Calculated properties

| compound | symmetry | system | theory | remark | result |
|---|---|---|---|---|---|
| GaP | F-43m | recoiling Ga atom, bonded to 4 P, 144-atom cell at 0 K, kicked along [-1 0.15 0.55], 46° from pointing at a bonded neighbour, on a line that passes 1.1 Å from the P atom 4.4 Å ahead, one trajectory after a recoil of 27.1 eV | r2SCAN molecular dynamics | may depend on the cell's size, as an interstitial ended nearer an image of its vacancy | final number of gallium vacancies (V_Ga) 1; final number of phosphorus vacancies (V_P) 0.00; residual misplaced atom count (interstitial, shifted or anti-site) 1; number of atoms relocated to another lattice site of their own species 1; final displacement of the primary knock-on atom 6.5 Å |
| GaN | P63mc | recoiling N atom, wurtzite structure, bonded to 4 Ga, 192-atom cell at 0 K, kicked about 3° off the line of one of its bonds, away from that neighbour, 68° from pointing at a bonded neighbour, 107° from the c axis, on a line that passes 1.4 Å from the N atom 4.3 Å ahead, one trajectory after a recoil of 17.2 eV | r2SCAN molecular dynamics | - | final number of gallium vacancies (V_Ga) 0.00; final number of nitrogen vacancies (V_N) 1; residual misplaced atom count (interstitial, shifted or anti-site) 2; number of atoms relocated to another lattice site of their own species 0.00; final displacement of the primary knock-on atom 4.4 Å |